Computed values

monoclinic ScAgP₂O₇ (#5) by r2SCAN meta-GGA => elastic stiffness constant C44 69.3 GPa, elastic stiffness constant C55 75.4 GPa, elastic stiffness constant C66 29.5 GPa, elastic stiffness constant C15 -18.9 GPa, elastic stiffness constant C25 28.4 GPa, elastic stiffness constant C35 16.0 GPa
orthorhombic Al₄CuIrSc₂ (#38) by r2SCAN meta-GGA => elastic stiffness constant C11 171 GPa, elastic stiffness constant C12 101 GPa, elastic stiffness constant C13 68.1 GPa, elastic stiffness constant C22 208 GPa, elastic stiffness constant C23 64.1 GPa, elastic stiffness constant C33 208 GPa
LaSbTe (Pnma) by r²SCAN+rVV10 => elastic stiffness constant C44 64.7 GPa, elastic stiffness constant C55 29.6 GPa, elastic stiffness constant C66 28.9 GPa
monoclinic Bi₂La₆SbSe₃ (#12) by r²SCAN+rVV10 => elastic stiffness constant C44 67.4 GPa, elastic stiffness constant C55 27.1 GPa, elastic stiffness constant C66 24.5 GPa, elastic stiffness constant C15 20.2 GPa, elastic stiffness constant C25 -10.8 GPa, elastic stiffness constant C35 -8.1 GPa
orthorhombic Al₄PtCoY₂ (#38) by r2SCAN meta-GGA => elastic stiffness constant C44 41.4 GPa, elastic stiffness constant C55 61.3 GPa, elastic stiffness constant C66 97.0 GPa
tetragonal AlSc₂YN (#123) by r2SCAN meta-GGA => elastic stiffness constant C11 213 GPa, elastic stiffness constant C12 64.1 GPa, elastic stiffness constant C13 43.3 GPa, elastic stiffness constant C33 230 GPa, elastic stiffness constant C44 75.7 GPa, elastic stiffness constant C66 98.1 GPa
monoclinic Zr₃Hf₂CaN₆ (#12) by r2SCAN meta-GGA => elastic stiffness constant C11 509 GPa, elastic stiffness constant C12 104 GPa, elastic stiffness constant C13 108 GPa, elastic stiffness constant C22 463 GPa, elastic stiffness constant C23 160 GPa, elastic stiffness constant C33 437 GPa
Ca5Au4Ge (P4/mmm) by r2SCAN meta-GGA => elastic stiffness constant C11 82.0 GPa, elastic stiffness constant C12 40.7 GPa, elastic stiffness constant C13 41.2 GPa, elastic stiffness constant C33 80.8 GPa, elastic stiffness constant C44 29.1 GPa, elastic stiffness constant C66 26.3 GPa
cubic TiZrSr₂O₆ (#225) by r2SCAN meta-GGA => elastic stiffness constant C11 345 GPa, elastic stiffness constant C12 93.7 GPa, elastic stiffness constant C44 92.6 GPa
Bi2ZnCrO6 (P1) by r²SCAN+U => elastic stiffness constant C44 47.3 GPa, elastic stiffness constant C55 48.8 GPa, elastic stiffness constant C66 24.0 GPa, elastic stiffness constant C14 -25.6 GPa, elastic stiffness constant C15 -9.7 GPa, elastic stiffness constant C16 -7.8 GPa
Y4RuRh (C2/c) by r2SCAN meta-GGA => elastic stiffness constant C11 96.4 GPa, elastic stiffness constant C12 39.4 GPa, elastic stiffness constant C13 46.1 GPa, elastic stiffness constant C22 106 GPa, elastic stiffness constant C23 38.6 GPa, elastic stiffness constant C33 114 GPa
CaZnSi3O8 (P-1) by r2SCAN meta-GGA => elastic stiffness constant C44 46.0 GPa, elastic stiffness constant C55 32.6 GPa, elastic stiffness constant C66 36.1 GPa, elastic stiffness constant C14 -1.6 GPa, elastic stiffness constant C15 -17.1 GPa, elastic stiffness constant C16 -7.2 GPa